r²SCAN shifted to the HSE06 gap predicts that Ba2BiGa11O20 (Cm) has an onset of direct absorption at 1 per μm of 5.01 eV, a calculated onset above band gap of 0.07 eV, an onset of direct absorption at 10 per μm of 5.29 eV, a direct absorption at 589 nm of 0.00 per μm and an efficiency of an ideal solar cell 0.5 μm thick by direct absorption of 0.0 %.
r²SCAN+rVV10 shifted to the HSE06 gap gives C28H22N8O6 (P-1) an onset of direct absorption at 1 per μm of 4.01 eV, a calculated onset above band gap of 0.02 eV, an onset of direct absorption at 10 per μm of 4.24 eV, a direct absorption at 589 nm of 0.00 per μm and an efficiency of an ideal solar cell 0.5 μm thick by direct absorption of 0.0 %.
r²SCAN+rVV10 shifted to the HSE06 gap predicts that Cl8Ga2InK (P-3m1) has an onset of direct absorption at 1 per μm of 4.95 eV, a calculated onset above band gap of 0.40 eV, an onset of direct absorption at 10 per μm of 5.32 eV, a direct absorption at 589 nm of 0.00 per μm and an efficiency of an ideal solar cell 0.5 μm thick by direct absorption of 0.0 %.
r²SCAN shifted to the HSE06 gap gives RbK2AgF6 (P21/c) an onset of direct absorption at 1 per μm of 4.06 eV, a calculated onset above band gap of 1.15 eV, an onset of direct absorption at 10 per μm of 4.52 eV, a direct absorption at 589 nm of 0.00 per μm and an efficiency of an ideal solar cell 0.5 μm thick by direct absorption of 0.0 %.
r²SCAN shifted to the HSE06 gap gives AgO5SeTa (Pbcm) an onset of direct absorption at 1 per μm of 4.03 eV, a calculated onset above band gap of 0.40 eV, an onset of direct absorption at 10 per μm of 5.15 eV, a direct absorption at 589 nm of 0.00 per μm and an efficiency of an ideal solar cell 0.5 μm thick by direct absorption of 0.2 %.
r²SCAN+U shifted to the HSE06 gap predicts that FeO6Y3 (Cmc21) has an onset of direct absorption at 1 per μm of 4.76 eV, a calculated onset above band gap of 0.43 eV, an onset of direct absorption at 10 per μm of 4.98 eV, a direct absorption at 589 nm of 0.00 per μm and an efficiency of an ideal solar cell 0.5 μm thick by direct absorption of 0.0 %.
r²SCAN+U shifted to the HSE06 gap gives BaO6TaU (P-31c) an onset of direct absorption at 1 per μm of 5.14 eV, a calculated onset above band gap of 1.57 eV, an onset of direct absorption at 10 per μm of 5.52 eV, a direct absorption at 589 nm of 0.00 per μm and an efficiency of an ideal solar cell 0.5 μm thick by direct absorption of 0.1 %.
r²SCAN shifted to the HSE06 gap gives O6RbTaU (Imma) an onset of direct absorption at 1 per μm of 4.18 eV, a calculated onset above band gap of 0.60 eV, an onset of direct absorption at 10 per μm of 4.42 eV, a direct absorption at 589 nm of 0.00 per μm and an efficiency of an ideal solar cell 0.5 μm thick by direct absorption of 0.0 %.
r²SCAN+U shifted to the HSE06 gap gives ClCo2O4P (C2/c) an onset of direct absorption at 1 per μm of 4.67 eV, a calculated onset above band gap of 0.17 eV, an onset of direct absorption at 10 per μm of 5.67 eV, a direct absorption at 589 nm of 0.00 per μm and an efficiency of an ideal solar cell 0.5 μm thick by direct absorption of 0.0 %.
r²SCAN+rVV10 shifted to the HSE06 gap gives C14H19NO4 (P-1) an onset of direct absorption at 1 per μm of 4.66 eV, a calculated onset above band gap of 0.05 eV, an onset of direct absorption at 10 per μm of 4.67 eV, a direct absorption at 589 nm of 0.00 per μm and an efficiency of an ideal solar cell 0.5 μm thick by direct absorption of 0.0 %.
r²SCAN+rVV10 shifted to the HSE06 gap predicts that FrNdSe3Zn (Cmcm) (remark: 4f levels left out) has an onset of direct absorption at 1 per μm of 3.02 eV, a calculated onset above band gap of 0.16 eV, an onset of direct absorption at 10 per μm of 3.48 eV, a direct absorption at 589 nm of 0.00 per μm and an efficiency of an ideal solar cell 0.5 μm thick by direct absorption of 4.3 %.
r²SCAN+rVV10 shifted to the HSE06 gap gives C12H8Br2N4Ni (Pnnm) an onset of direct absorption at 1 per μm of 3.06 eV, a calculated onset above band gap of 0.37 eV, an onset of direct absorption at 10 per μm of 4.28 eV, a direct absorption at 589 nm of 0.00 per μm and an efficiency of an ideal solar cell 0.5 μm thick by direct absorption of 3.1 %.
r²SCAN+rVV10 shifted to the HSE06 gap gives Cl4Rb2Se (I4/mmm) an onset of direct absorption at 1 per μm of 4.71 eV, a calculated onset above band gap of 1.34 eV, an onset of direct absorption at 10 per μm of 4.75 eV, a direct absorption at 589 nm of 0.00 per μm and an efficiency of an ideal solar cell 0.5 μm thick by direct absorption of 0.6 %.
r²SCAN shifted to the HSE06 gap gives Ca5Nb4O15 (P-3m1) an onset of direct absorption at 1 per μm of 4.69 eV, a calculated onset above band gap of 0.65 eV, an onset of direct absorption at 10 per μm of 4.80 eV, a direct absorption at 589 nm of 0.00 per μm and an efficiency of an ideal solar cell 0.5 μm thick by direct absorption of 0.0 %.
r²SCAN shifted to the HSE06 gap gives F6MgRbRh (Imma) an onset of direct absorption at 1 per μm of 3.97 eV, a calculated onset above band gap of 0.23 eV, an onset of direct absorption at 10 per μm of 4.37 eV, a direct absorption at 589 nm of 0.00 per μm and an efficiency of an ideal solar cell 0.5 μm thick by direct absorption of 0.0 %.
r²SCAN shifted to the HSE06 gap predicts that BiO9Ta3 (P21/m) has an onset of direct absorption at 1 per μm of 4.51 eV, a calculated onset above band gap of 0.22 eV, an onset of direct absorption at 10 per μm of 4.83 eV, a direct absorption at 589 nm of 0.00 per μm and an efficiency of an ideal solar cell 0.5 μm thick by direct absorption of 0.0 %.
r²SCAN+rVV10 shifted to the HSE06 gap gives C6H5Cl3Se (P-1) an onset of direct absorption at 1 per μm of 3.47 eV, a calculated onset above band gap of 0.45 eV, an onset of direct absorption at 10 per μm of 3.69 eV, a direct absorption at 589 nm of 0.00 per μm and an efficiency of an ideal solar cell 0.5 μm thick by direct absorption of 2.2 %.
r²SCAN+rVV10 shifted to the HSE06 gap predicts that Cl5NpSn (P21/m) has an onset of direct absorption at 1 per μm of 3.16 eV, a calculated onset above band gap of 0.15 eV, an onset of direct absorption at 10 per μm of 4.71 eV, a direct absorption at 589 nm of 0.00 per μm and an efficiency of an ideal solar cell 0.5 μm thick by direct absorption of 2.9 %.
r²SCAN+rVV10 shifted to the HSE06 gap gives CaCl8Sn3 (R-3m) an onset of direct absorption at 1 per μm of 3.83 eV, a calculated onset above band gap of 0.45 eV, an onset of direct absorption at 10 per μm of 4.15 eV, a direct absorption at 589 nm of 0.00 per μm and an efficiency of an ideal solar cell 0.5 μm thick by direct absorption of 0.2 %.
r²SCAN shifted to the HSE06 gap gives Ba2B2O5 (Immm) an onset of direct absorption at 1 per μm of 5.95 eV, a calculated onset above band gap of 1.40 eV, an onset of direct absorption at 10 per μm of 6.67 eV, a direct absorption at 589 nm of 0.00 per μm and an efficiency of an ideal solar cell 0.5 μm thick by direct absorption of 0.0 %.
r²SCAN+rVV10 shifted to the HSE06 gap gives C16H10CdCl2N10S2 (P-1) an onset of direct absorption at 1 per μm of 4.39 eV, a calculated onset above band gap of 0.66 eV, an onset of direct absorption at 10 per μm of 4.52 eV, a direct absorption at 589 nm of 0.00 per μm and an efficiency of an ideal solar cell 0.5 μm thick by direct absorption of 0.1 %.
r²SCAN shifted to the HSE06 gap gives AsHgKO4 (I-4) an onset of direct absorption at 1 per μm of 3.71 eV, a calculated onset above band gap of 0.26 eV, an onset of direct absorption at 10 per μm of 4.28 eV, a direct absorption at 589 nm of 0.00 per μm and an efficiency of an ideal solar cell 0.5 μm thick by direct absorption of 0.5 %.
r²SCAN shifted to the HSE06 gap+SOC gives KNa2NpO5 (Immm) an onset of direct absorption at 1 per μm of 2.97 eV, a calculated onset above band gap of 0.16 eV, an onset of direct absorption at 10 per μm of 4.25 eV, a direct absorption at 589 nm of 0.00 per μm and an efficiency of an ideal solar cell 0.5 μm thick by direct absorption of 4.6 %.
r²SCAN shifted to the HSE06 gap gives Cu2S2O7 (C2/c) an onset of direct absorption at 1 per μm of 4.39 eV, a calculated onset above band gap of 0.62 eV, an onset of direct absorption at 10 per μm of 5.06 eV, a direct absorption at 589 nm of 0.00 per μm and an efficiency of an ideal solar cell 0.5 μm thick by direct absorption of 0.0 %.
r²SCAN shifted to the HSE06 gap predicts that rubidium metaphosphate (Pnma) has an onset of direct absorption at 1 per μm of 7.90 eV, a calculated onset above band gap of 1.20 eV, an onset of direct absorption at 10 per μm of 8.84 eV, a direct absorption at 589 nm of 0.00 per μm and an efficiency of an ideal solar cell 0.5 μm thick by direct absorption of 0.0 %.
r²SCAN+rVV10 shifted to the HSE06 gap predicts that AsBO3 (P-1) has an onset of direct absorption at 1 per μm of 5.79 eV, a calculated onset above band gap of 0.22 eV, an onset of direct absorption at 10 per μm of 5.83 eV, a direct absorption at 589 nm of 0.00 per μm and an efficiency of an ideal solar cell 0.5 μm thick by direct absorption of 0.0 %.
r²SCAN shifted to the HSE06 gap gives RaSr2Y6O12 (P-6) an onset of direct absorption at 1 per μm of 5.04 eV, a calculated onset above band gap of 0.55 eV, an onset of direct absorption at 10 per μm of 6.31 eV, a direct absorption at 589 nm of 0.00 per μm and an efficiency of an ideal solar cell 0.5 μm thick by direct absorption of 0.0 %.
r²SCAN+rVV10 shifted to the HSE06 gap predicts that C32H26N2 (P-1) has an onset of direct absorption at 1 per μm of 3.20 eV, a calculated onset above band gap of 0.02 eV, an onset of direct absorption at 10 per μm of 3.35 eV, a direct absorption at 589 nm of 0.00 per μm and an efficiency of an ideal solar cell 0.5 μm thick by direct absorption of 2.2 %.
r²SCAN shifted to the HSE06 gap gives ordered Hf0.5Zr0.5O2 (P-1) an onset of direct absorption at 1 per μm of 5.46 eV, a calculated onset above band gap of 0.08 eV, an onset of direct absorption at 10 per μm of 6.23 eV, a direct absorption at 589 nm of 0.00 per μm and an efficiency of an ideal solar cell 0.5 μm thick by direct absorption of 0.0 %.
r²SCAN+rVV10 shifted to the HSE06 gap predicts that BaPdCl4 (Pbcn) has an onset of direct absorption at 1 per μm of 3.40 eV, a calculated onset above band gap of 0.48 eV, an onset of direct absorption at 10 per μm of 3.97 eV, a direct absorption at 589 nm of 0.00 per μm and an efficiency of an ideal solar cell 0.5 μm thick by direct absorption of 2.2 %.
r²SCAN+U shifted to the HSE06 gap predicts that CoCm2(SO4)2(TeO3)2 (P-1) has an onset of direct absorption at 1 per μm of 5.11 eV, a calculated onset above band gap of 0.44 eV, an onset of direct absorption at 10 per μm of 5.70 eV, a direct absorption at 589 nm of 0.00 per μm and an efficiency of an ideal solar cell 0.5 μm thick by direct absorption of 0.0 %.
r²SCAN shifted to the HSE06 gap gives ClPr3S8Si2 (C2/c) (remark: 4f levels left out) an onset of direct absorption at 1 per μm of 3.93 eV, a calculated onset above band gap of 0.18 eV, an onset of direct absorption at 10 per μm of 4.24 eV, a direct absorption at 589 nm of 0.00 per μm and an efficiency of an ideal solar cell 0.5 μm thick by direct absorption of 0.1 %.